Crystal & Symmetry & System & Method & Remark & Result \\
\hline
NiCrB$_3$ & Cmcm, orthorhombic & - & PBE & - & lattice parameter a 3.027 angstrom; unit-cell edge length b 17.53 angstrom; c lattice constant 2.949 angstrom \\
rock-salt GeC & Fm-3m & +3% biaxial strain in the (001) plane, other dimensions held & PET-OMat-S (machine-learned potential) & - & energy relative to the unstrained structure 23.01 meV atom⁻¹; ⟨σ$_∥$⟩ (tension positive) 10.42 GPa \\
TiZrZn$_2$O$_6$ & R3, rhombohedral & - & PBEsol & - & average volume per atom 11.3 Å^3/atom \\
RuCo2PtSi8 & P2/m & - & PBE & doubtful: it includes the strain energy of another functional's geometry & formation enthalpy -0.40 eV atom⁻¹ \\